Calculated properties

Compound & Case & Theory & Remark & ΔE_removal at the most favorable site found, with any ligands drawn from the surface [eV] \\
\hline
initially bare Cu2O(111) after substitution of 7.3 O per nm², each by 2 Cl & removal of one surface atom as CuCl(g), 1.24 nm^2 surface supercell & RPBE//r²SCAN+rVV10 & not checked against measurements; a rebuilt layer, which a real surface needn't reach; an upper bound & 1.44 \\